## YAu4Sn intermetallic (P4/mmm, tetragonal), (110) slab, thickness t = 10.3 Å
LDA results
work function: 4.34 eV

## Zr3Rh2NiGa3 intermetallic (P-62m, hexagonal), (10-10) slab, thickness t = 12.3 Å
PBEsol results
work function: 3.91 eV

## YNi2Al2 (I4/mmm), (100) surface, 8.1 Å film
LDA results
work function: 4.19 eV

## Y3PdAl3Si2 (yttrium palladium aluminum silicide) (P-62m, hexagonal), (10-10) slab, thickness t = 11.8 Å
HSE06 results
work function: 2.88 eV

## Ta10Ge7 (tantalum germanide) (P-31m, trigonal), (11-20) slab, thickness t = 7.7 Å
r2SCAN+rVV10+SOC results
work function: 4.27 eV

## Co3Al2Si (cobalt aluminum silicide) (P4/mmm, tetragonal), (110) slab, thickness t = 7.9 Å
PBEsol results
work function: 4.89 eV

## Ni6In2C (nickel indium carbide) (Fm-3m, cubic), (111) slab, thickness t = 17.3 Å
r2SCAN+rVV10 results
work function: 4.90 eV

## Ti5PtZn2 intermetallic (I4/mmm, tetragonal), (100) slab, thickness t = 9.5 Å
HISS results
work function: 4.10 eV

## MnNi3Zn2 intermetallic (P-3m1, trigonal), (10-10) slab, thickness t = 10.4 Å
HSE06 results
remark: doubtful
work function: 4.00 eV

## RuCo2Ni2 (C2/m), (100) surface, 3.6 Å film
AM05 results
work function: 4.70 eV

## WAg intermetallic (Cmme, orthorhombic), (110) slab, thickness t = 10.3 Å
PBEsol results
work function: 4.47 eV

## Sc4PtAu2Zn intermetallic (R-3m, rhombohedral), (11-20) slab, thickness t = 4.7 Å
r2SCAN+SOC results
work function: 3.70 eV

## TiCrC (titanium chromium carbide) (R3m, rhombohedral), (11-20) slab, thickness t = 7.4 Å
LDA results
work function: 3.38 eV

## PtNi2, (010) film, about 11 Å thick
BLYP results
work function: 5.03 eV

## ordered Sc2In0.5Al0.5 (11-20) surface (P-6m2, hexagonal), thickness t = 4.9 Å
HSE06 results
work function: 3.56 eV

## Nb5Ga3 intermetallic, thin film exposing the (101) face, with a thickness of about 11 Å
r2SCAN results
work function: 3.96 eV

## Sr3ZnIn intermetallic (Cmcm, orthorhombic), (010) slab, thickness t = 10.8 Å
HSE06 results
work function: 2.51 eV

## TiMo3 (Fm-3m), (110) surface, 4.4 Å film
r2SCAN results
work function: 4.50 eV

## In4Sn intermetallic (P4/nbm, tetragonal), (101) slab, thickness t = 9.2 Å
LDA results
work function: 4.04 eV

## LuSn2 intermetallic (Cmcm, orthorhombic), (001) slab, thickness t = 4.3 Å
PBEsol results
work function: 3.80 eV

## CaCoMnGe2 (I-4m2), (100) surface, 3.9 Å film
r2SCAN results
work function: 3.72 eV

## RhPd5 intermetallic (Cmmm, orthorhombic), (010) slab, thickness t = 11.6 Å
rMS-RPBEl results
work function: 4.83 eV

## Ta2Fe3Co intermetallic, thin film exposing the (10-10) face, around 12 Å in thickness, indices relative to the ordered structure's axes, outermost Fe exchanged for Mo
vdW-DF2 results
work function: 4.52 eV

## MgLaIrSi2 (magnesium lanthanum iridium silicide) (I-4m2, tetragonal), (100) slab, thickness t = 8.2 Å
HSE03 results
work function: 3.60 eV

## HfNbSn2S8 (hafnium niobium tin sulfide), neutral hafnium antisite on the tin site (site 1 of 2) in a sheet, calculated in a cell of 36 atoms
HSE12s results
work function: 5.74 eV

## MgMo2Si2 (P4/mbm), (100) surface, 13.2 Å film
r2SCAN+SOC results
work function: 4.30 eV

## TaW4Ir5 intermetallic (P4/mmm, tetragonal), (110) slab, thickness t = 3.9 Å
r2SCAN+rVV10 results
work function: 4.67 eV

## Hf2TiCrN4 (hafnium titanium chromium nitride) (I-4m2, tetragonal), (100) slab, thickness t = 10.9 Å
PBEsol results
work function: 2.94 eV

## Ta5Nb4Pt intermetallic (P4/mmm, tetragonal), (110) slab, thickness t = 9.3 Å
vdW-DF-cx results
work function: 4.26 eV

## MoReS3Se (Cm), sheet, 1 layer
r2SCAN+D3(BJ) results
remark: doubtful
work function: 4.28 eV

## Cr5Fe3 intermetallic (Cmmm, orthorhombic), (010) slab, thickness t = 9.9 Å
r2SCAN results
remark: doubtful
work function: 4.87 eV

## NiVO4 (nickel vanadium oxide) (C2/c, monoclinic), (110) slab, thickness t = 4.5 Å
PBEsol results
work function: 6.73 eV